tetragonal AgPd2Hf (P4/mmm), (110) surface plane, 9.6 Å thick by HSE12s => density of states within about 0.2 eV of the Fermi level 0.371 states/eV per atom
orthorhombic Ru6NbTi5 (Immm), (001) surface plane, 19.5 Å thick by HSE06 => density of states within about 0.2 eV of the Fermi level 0.383 states/eV per atom
tetragonal NiMgN (P4/mmm), (110) surface plane, 11.0 Å thick by PBEsol => density of states within about 0.2 eV of the Fermi level 0.588 states/eV per atom, spin polarisation near the Fermi level -1.55 %
rhombohedral MoNbHf2C4 (R3m), (11-20) surface plane, 8.0 Å thick by r²SCAN => density of states within about 0.2 eV of the Fermi level 0.326 states/eV per atom
monoclinic Mn2La2CGe2 (C2/m), (010) surface plane, 8.2 Å thick by HISS => density of states within about 0.2 eV of the Fermi level 0.269 states/eV per atom, spin polarisation near the Fermi level 43.58 %, largest spin moment on one atom 3.476 μB
cubic InAgLaMg (F-43m) by r2SCAN+SOC => density of states within about 0.2 eV of the Fermi level 0.409 states/eV per atom, mean Fermi velocity 6.698 10⁵ m/s
MgNb2Rh3 (P4/mmm), (101) surface, 11.2 Å film by optB88-vdW => density of states within about 0.2 eV of the Fermi level 0.777 states/eV per atom
hexagonal PdYMg (P-62m), (10-10) surface plane, 19.2 Å thick by HSE06 => density of states within about 0.2 eV of the Fermi level 0.693 states/eV per atom
rhombohedral ZnAg2La (R-3m), (11-20) surface plane, 4.6 Å thick by PBEsol => density of states within about 0.2 eV of the Fermi level 0.972 states/eV per atom
monoclinic Hf5CN4 (C2/m), (100) surface plane, 4.6 Å thick by HSEsol (remark: doubtful) => density of states within about 0.2 eV of the Fermi level 0.202 states/eV per atom
hexagonal MoTa2N3 (P-62m) by r2SCAN+SOC => density of states within about 0.2 eV of the Fermi level 0.612 states/eV per atom
monoclinic Cu8Au2Ge (C2/m), (110) surface plane, 9.6 Å thick by HSE06 => density of states within about 0.2 eV of the Fermi level 0.279 states/eV per atom
Y3Au2Ag3 (P-62m), (10-10) surface, 12.8 Å film by TM => density of states within about 0.2 eV of the Fermi level 0.833 states/eV per atom
LaPtPdAl2 (P4/nmm), (100) surface, 6.5 Å film by optB88-vdW => density of states within about 0.2 eV of the Fermi level 0.656 states/eV per atom
hexagonal Co2Mo (P63/mmc), (10-10) surface plane, 4.0 Å thick by HSE06 => density of states within about 0.2 eV of the Fermi level 0.351 states/eV per atom, spin polarisation near the Fermi level -11.51 %, largest spin moment on one atom 2.019 μB
trigonal Co4Fe (P-3m1), (10-10) surface plane, 8.5 Å thick by HSE06 => density of states within about 0.2 eV of the Fermi level 0.227 states/eV per atom, spin polarisation near the Fermi level 1.24 %, largest spin moment on one atom 3.218 μB